First-principles data

With r2SCAN, we obtain for Co7RhZn4B4 [P1] a density of states within about 0.4 eV of the Fermi level of 0.665 states/eV per atom and an energy of mixing from Rh2ZnB and Co2ZnB in the Cmcm structure of 14.93 meV/atom.